Calculated properties

* Ba2LaInO5 in Cmc21: r2SCAN refractive index for polarisation parallel to the a-axis 2.068, n (E ∥ b) 2.061, n (E ∥ c) 1.979
* CaAlSiH in No. 156: r2SCAN n (E ⊥ c) 3.572, n (E ∥ c) 3.288
* AlTa(PO4)2(SO4) in Cc: r2SCAN refractive index for light polarized at θ = 20° from z and φ = 180° from x 1.658, n (E ∥ b) 1.683, refractive index for light polarized at θ = 70° from z and φ = 0° from x 1.700
* ZnIn2TeSe3 in No. 1: r²SCAN and r²SCAN+rVV10 refractive index for light polarized at θ = 87° from z and φ = 135° from x 2.690, refractive index for light polarized at θ = 29° from z and φ = 40° from x 2.696, refractive index for light polarized at θ = 61° from z and φ = −134° from x 2.770